DFT-HSE06 gives La on Hf's site next to a vacancy of O in HfO2 (space group Pca21) (charge 0, spin 1/2, on the O site with 3 Hf at a mean 2.10 Å, about C1 symmetry, nucleus: Hf with 6 O at 2.04 to 2.20 Å, with the most spin) (remark: hardly checked against measurements for such a metal; the electron may be partly the host's own; the orbital term is left out, and may be large; the isotropic part lacks core polarization) a ¹⁷⁷Hf A-tensor eigenvalue of smallest magnitude of 151 MHz, a principal component of A(¹⁷⁷Hf) with the second-largest magnitude of 153 MHz and a ¹⁷⁷Hf principal hyperfine coupling constant (largest in magnitude) of 188 MHz.
DFT-HSE06 gives a Sc–vacancy defect pair (Sc<sub>Hf</sub>–V<sub>O</sub>) in ordered Hf<sub>0.5</sub>Zr<sub>0.5</sub>O<sub>2</sub> (space group Pc, #7) (polar orthorhombic phase, Hf and Zr in alternate (001) planes, charge 0, spin 1/2, on the O site with 2 Hf and 1 Zr at a mean 2.11 Å, about C1 symmetry, nucleus: Hf with 6 O at 2.02 to 2.22 Å, 3.61 Å from the atom with the most spin) (remark: the isotropic part lacks core polarization) a ¹⁷⁷Hf A-tensor eigenvalue of smallest magnitude of 51.3 MHz, a principal component of A(¹⁷⁷Hf) with the second-largest magnitude of 53.5 MHz and a ¹⁷⁷Hf principal hyperfine coupling constant (largest in magnitude) of 76.6 MHz.
DFT-HSE06 gives a Si–vacancy defect pair (Si<sub>Hf</sub>–V<sub>Hf</sub>) in hafnium silicate (space group I4<sub>1</sub>/amd, #141) (charge -1, spin 1/2, about C1 symmetry, nucleus: Hf with 8 O at 2.10 to 2.26 Å, 4.55 Å from the atom with the most spin) (remark: the isotropic part lacks core polarization) a ¹⁷⁷Hf A-tensor eigenvalue of smallest magnitude of -1.24 MHz, a principal component of A(¹⁷⁷Hf) with the second-largest magnitude of -1.33 MHz and a ¹⁷⁷Hf principal hyperfine coupling constant (largest in magnitude) of -1.42 MHz.